Benchmark for BaPt2 (Fd-3m)

Lattice constant a. Calculations give 7.892 Å with GGA-PBEsol and 7.989 Å with r²SCAN. Experiment gives 7.92 Å (C15 Cu2Mg type), 7.904 Å (MgCu2 type) and 7.947 Å (C15).